[a mean-field microkinetic model on rev-vdW-DF2 (worse than guessing on published processes)] thermal ALD of Mo on Mo(110) from MoI4, then CH3CH2OH, doses: 10 Pa for 2 s then 100 Pa for 10 s, with 5 s purges (remark: this model missed its lab check; by-products leave only because the model's crowding weakens their binding; unlimited, CVD-like growth from an endless supply of gas, with solid C favoured; the outcome rests on a by-product's vapour pressure, which is very unsure): net Mo deposition per ALD cycle at 400 °C = 41 atoms/nm²